Computed values

## Ba₂AuSbTe₄ (space group Pmmm)
r²SCAN results
remark: doubtful
D(E) averaged from about 0.2 eV below to about 0.2 eV above E_F: 0.222 states/eV per atom

## LaTaFe₄Si₄ (space group C2/m)
r2SCAN+rVV10 results
D(E) averaged from about 0.2 eV below to about 0.2 eV above E_F: 0.704 states/eV per atom

## Ta2Nb4C3 (space group P-3m1)
PW91 results
remark: doubtful
D(E) averaged from about 0.2 eV below to about 0.2 eV above E_F: 0.337 states/eV per atom

## RuIrO₄ (space group Cmmm), -2.4% biaxial (010) strain at constant perpendicular cell length
PBEsol results
D(E) averaged from about 0.2 eV below to about 0.2 eV above E_F: 0.441 states/eV per atom
E(ε) − E(0): 33.23 meV atom⁻¹
mean in-plane stress σ_∥ (positive = tensile): -22.11 GPa

## Li₂RhAl (space group F-43m)
r²SCAN results
D(E) averaged from about 0.2 eV below to about 0.2 eV above E_F: 0.315 states/eV per atom
average band velocity magnitude at E_F: 8.272 10⁵ m/s

## RhCo₂ (space group P-3m1)
PBE results
D(E) averaged from about 0.2 eV below to about 0.2 eV above E_F: 1.213 states/eV per atom
average band velocity magnitude at E_F: 3.205 10⁵ m/s
spin polarization near E_F: -50.44 %
maximum local spin moment: 1.860 Bohr magnetons

## MnCo₇ (space group P4/mmm)
PBEsol results
D(E) averaged from about 0.2 eV below to about 0.2 eV above E_F: 1.464 states/eV per atom
spin polarization near E_F: -21.53 %
maximum local spin moment: 1.646 Bohr magnetons

## cubic perovskite YPd₃B
LDA results
D(E) averaged from about 0.2 eV below to about 0.2 eV above E_F: 0.615 states/eV per atom

## W4MoN5 (space group P-6m2), +1% uniaxial strain along [0001]
WC results
D(E) averaged from about 0.2 eV below to about 0.2 eV above E_F: 0.536 states/eV per atom

## InGa₂PBi₂ (space group I-4m2), under uniaxial strain of +2% in the [100] direction
PBEsol results
D(E) averaged from about 0.2 eV below to about 0.2 eV above E_F: 0.157 states/eV per atom
E(ε) − E(0): 1.446 meV atom⁻¹
σ_uniaxial (tensile > 0): 0.878 GPa

## gold dioxide (AuO₂) (space group Fmmm), initial structure: Fmmm, form 1
r2SCAN+rVV10 results
D(E) averaged from about 0.2 eV below to about 0.2 eV above E_F: 0.755 states/eV per atom
average band velocity magnitude at E_F: 2.533 10⁵ m/s

## IrMnO4 (space group Cmmm)
rSCAN results
remark: not the ground state; doubtful
D(E) averaged from about 0.2 eV below to about 0.2 eV above E_F: 0.333 states/eV per atom
spin polarization near E_F: 66.61 %
maximum local spin moment: 2.936 Bohr magnetons